r2SCAN on r2SCAN+rVV10 geometries predicts that a surface Mo atom (bonded to 10 Mo, and to Cl of the adsorbate; 0.1 Å above the adsorbate-free surface's top heavy atom; one of 3 alike) beside reacted ClF3 (split into Cl (on Mo) and 3 × F (on Mo)) on bare Mo(110) surface (surface concentration Γ = 0.89 nm⁻²) (remark: other products may be lower) has an atoms-in-molecules (AIM) charge on Mo in the ground state of 0.16 e and a Bader charge of Mo with the core hole (hole charge included) of -0.27 e.